Simulation summary

r2SCAN+rVV10 shifted to the HSE06 gap predicts that cubic Rb2TlRhCl6 (Fm-3m) has a coefficient of direct absorption for 589 nm light of 0.00 per μm and an ideal solar cell efficiency η (thickness L = 0.5 μm, direct absorption) of 13.4 %.

r2SCAN shifted to the HSE06 gap with spin–orbit coupling gives pyrite-type osmium(IV) sulfide (Pa-3) a coefficient of direct absorption for 589 nm light of 1.7 per μm and an ideal solar cell efficiency η (thickness L = 0.5 μm, direct absorption) of 13.1 %.

r2SCAN+rVV10 shifted to the HSE06 gap predicts that cubic Rb2SeBr6 (Fm-3m) has a coefficient of direct absorption for 589 nm light of 0.00 per μm and an ideal solar cell efficiency η (thickness L = 0.5 μm, direct absorption) of 7.9 %.

r2SCAN shifted to the HSE06 gap predicts that cubic Tm3Au3Sb4 (I-43d) has a coefficient of direct absorption for 589 nm light of 73 per μm and an ideal solar cell efficiency η (thickness L = 0.5 μm, direct absorption) of 23.2 %.

r2SCAN shifted to the HSE06 gap predicts that K4AgNp3O12 (Im-3m) has a coefficient of direct absorption for 589 nm light of 0.00 per μm and an ideal solar cell efficiency η (thickness L = 0.5 μm, direct absorption) of 3.7 %.

r2SCAN+U+rVV10 shifted to the HSE06 gap gives monoclinic Rb2WCl6 (C2/m) a coefficient of direct absorption for 589 nm light of 0.00 per μm and an ideal solar cell efficiency η (thickness L = 0.5 μm, direct absorption) of 9.1 %.

r2SCAN shifted to the HSE06 gap predicts that YNiSb (F-43m) has a coefficient of direct absorption for 589 nm light of 45 per μm and an ideal solar cell efficiency η (thickness L = 0.5 μm, direct absorption) of 4.6 %.

r2SCAN+rVV10 shifted to the HSE06 gap gives CsKTlBi (F-43m) a coefficient of direct absorption for 589 nm light of 54 per μm and an ideal solar cell efficiency η (thickness L = 0.5 μm, direct absorption) of 0.3 %.

r2SCAN shifted to the HSE06 gap gives cubic Dy3Au3Sb4 (I-43d) a coefficient of direct absorption for 589 nm light of 78 per μm and an ideal solar cell efficiency η (thickness L = 0.5 μm, direct absorption) of 23.1 %.

r2SCAN+U shifted to the HSE06 gap gives cubic CeFeF6 (Fm-3m) a coefficient of direct absorption for 589 nm light of 0.00 per μm and an ideal solar cell efficiency η (thickness L = 0.5 μm, direct absorption) of 0.0 %.

r2SCAN+rVV10 shifted to the HSE06 gap predicts that cubic ordered CsSn0.25Ge0.75Cl3 (Im-3m) has a coefficient of direct absorption for 589 nm light of 8.2 per μm and an ideal solar cell efficiency η (thickness L = 0.5 μm, direct absorption) of 31.9 %.

r2SCAN+rVV10 shifted to the HSE06 gap predicts that cubic Fr2AgSbI6 (Fm-3m) has a coefficient of direct absorption for 589 nm light of 23 per μm and an ideal solar cell efficiency η (thickness L = 0.5 μm, direct absorption) of 7.2 %.